According to LDA on PBEsol geometries, random substitution of silicon by sulfur in nickel monosilicide (NiSi) (#62) (6% of Si sites, equivalent to 3.1 per 100 total lattice sites) has a density of states at the Fermi level of 0.32 states/(eV atom).